{"formula": "Bi₆Sn₃CeLa₂", "sg": "#12", "xc": "PBEsol+SOC", "remark": "doubtful: it includes the strain energy of another functional's geometry", "excess enthalpy over a mechanical mixture of P4/mmm LaSnBi₂ and P4/mmm CeSnBi₂ [meV/atom]": -1.853}